Computed values

According to Boltzmann equation in r²SCAN+U, Tl4TiSnO6 (Pmn21) (temperature: 300) has an isotropically averaged lattice contribution to the thermal conductivity at 300 K (DFT+U, r2SCAN functional) of 0.87 W/m-K, a r2SCAN+U BTE phonon thermal conductivity κph in the direction of poorest heat conduction at 300 K of 0.57 W/m-K, a lattice thermal conductivity anisotropy κ_max/κ_min at 300 K (r2SCAN+U, BTE) of 2.30, a r2SCAN+U BTE mode-averaged phonon linewidth normalized by frequency at 300 K of 6.20 % and a proportion of κ_lat due to intermode phonon tunnelling at 300 K (Boltzmann transport, r²SCAN+U) of 27.69 %.

At the hybrid DFT (HSE06) level, Mg4CuAg3Sb4 (P-43m) (remark: without scattering by electrons; metallic, and in good metals electrons carry most of the heat; the lattice part leaves out scattering by electrons, so may be too high) shows a phonon thermal conductivity along a at 300 K from the BTE with HSE06 force constants of 2.45 W/m-K, a κL along b at 300 K (BTE, HSE06) of 2.45 W/m-K, a HSE06 lattice thermal conductivity κ_lat in the c direction at 300 K from the phonon Boltzmann equation of 2.45 W/m-K, a mean lattice contribution to the thermal conductivity at 300 K with all elements monoisotopic (Boltzmann equation, HSE06) of 2.46 W/m-K and a phonon thermal conductivity in the direction of highest conductivity at 300 K from HSE06 Boltzmann transport calculations of 2.45 W/m-K.

At the DFT (PBEsol) level, Na3LaTa4O12 (Im-3) shows a K0 of 148 GPa.

According to r²SCAN+rVV10, RbCuSe (P63/mmc) has a net magnetization of 0.00 μ_B/atom.

According to DFT (r2SCAN), RbZn2Sb2 (Pnma) has a density ρ of 5.41 g/cc, a decomposition energy (negative if stable) of 34 meV atom⁻¹, an E_coh per atom of 2.07 eV per atom and a density of states at the Fermi level of 0.37 per eV per atom.

According to phonons at Γ and the response to a field (r²SCAN+rVV10), InSbSe (Pnma) (temperature: 600, bands: hse06, carriers: electrons, doping: 19) has a polar phonon effective energy ħω_eff of 19 meV.

At the r²SCAN+rVV10 level, Ga2SnTe (I-42d) shows a volume per atom of 29.5 Å3/atom.

According to DFT (r2SCAN), the (01-18) surface of InGeAsS (R3m) (remark: may be polar) has a surface energy γ of 0.56 J/m2.

At the r²SCAN+rVV10 level, B4O3N2 (P1) shows an E_f of -2.02 eV per atom.

At the G0W0 with spin-orbit coupling level, KHgSbTe3 (P21/c) shows a computed E_gap of 1.78 eV.

At the DFT (r2SCAN) level, Y2AsSe (R-3m) shows a density ρ of 5.65 g/cc, a decomposition energy (negative if stable) of -7 meV atom⁻¹, an E_coh per atom of 5.40 eV per atom and a density of states at the Fermi level of 0.34 per eV per atom.

At the DFT (r2SCAN) level, Fe3Rh2TeSe12 (P21/m) (no spin) shows a density ρ of 6.84 g/cc and an E_coh per atom of 3.51 eV per atom.

At the r²SCAN with the coupling to phonons level, Mo4TcGeB2 (I4/mcm) shows a Sommerfeld constant γ from r2SCAN of 29.82 mJ/(mol K²).

At the DFT (r2SCAN) level, Cu6AlSi (Pmm2) shows a shear modulus of 64 GPa and an E of 169 GPa.

According to DFT (r2SCAN), CsHf3Bi4Sb (P6/mmm) has an E_f of -0.39 eV per atom.

According to r²SCAN, without spin-orbit coupling, LiZnInAsP (Pmm2) has a CBM effective mass of 0.09 m_e.

At the DFT (r2SCAN) level, the (10-10) surface of Ta2N (ditantalum nitride) (P-31m) shows a surface energy γ of 3.00 J/m2.

According to Boltzmann equation in r²SCAN+rVV10, Ga2Te5 (digallium pentatelluride) (C2/m) (temperature: 300) has a directionally averaged lattice thermal conductivity κL at 300 K from the r2SCAN phonon BTE of 2.84 W/m-K, a smallest principal value of the lattice thermal conductivity tensor at 300 K from the Boltzmann transport equation with r²SCAN of 0.81 W/m-K, a κL anisotropy (max/min) at 300 K from the r²SCAN phonon BTE of 7.56, a mean relative phonon linewidth at 300 K (BTE, r2SCAN) of 1.87 % and a coherence fraction κC/(κP + κC) at 300 K from r2SCAN BTE calculations of 1.96 %.

At the DFT (PBEsol) level, the (111) surface of Mg3Ag (Pm-3m) shows a surface energy γ of 0.70 J/m2.

According to DFT (r2SCAN), the (0001) surface of CaY4ReIr2AlH24 (R3m) (remark: may be polar) has a surface energy γ of 1.06 J/m2.

According to DFT (r2SCAN), V2Mn5Co2Ga3 (Immm) has a site magnetic moment (max.) of 3.56 μB, a saturation magnetisation μ_0M_s of 0.17 T and a magnitude of the spin polarization at the Fermi level of 38 %.

According to r²SCAN+U, Bi2Mn2O7 (I-42d) has a computed smallest direct gap of 0.91 eV.

At the hybrid DFT (HSE06) level, Ag3Cd3Ga11Te20 (R3) shows a computed smallest direct gap of 1.84 eV.

At the r²SCAN+rVV10 level, NaPbSnSbO6 (R3) shows a volume per atom of 12.5 Å3/atom.

At the DFT (r2SCAN) level, Ta2VRe2 (I4/mmm) shows a net magnetization of 0.00 μ_B/atom.

According to hybrid DFT (HSE06), CeHf3O8 (P-1) (remark: without LO-TO splitting) has an ω_max(Γ) of 742 cm⁻¹.

According to r²SCAN+rVV10, from the Fermi surface, Au2Bi3 (P63/mmc) has a direction-averaged plasma frequency of 5.91 eV.

At the HSE06+D3 level, BaAgCuSiTe4 (I-4) shows an E_f of -0.61 eV per atom.

According to r²SCAN+rVV10, the (211) surface of SbOF2 (P-1) has a surface energy γ of 0.04 J/m2.

At the phonons at Γ and the response to a field (r²SCAN) level, Ca7Ge2Bi2 (R-3m) (temperature: 900, bands: hse06, carriers: holes, doping: 19) shows a low-frequency dielectric constant used as input to AMSET of 15.2 and a polar phonon effective energy ħω_eff of 23 meV.

At the DFT (r2SCAN) level, Re5NiOs4 (Pmma) shows an E_f of -0.09 eV per atom.

According to r²SCAN+U+rVV10, LiCuCl4 (P21/c) has a K0 of 21 GPa.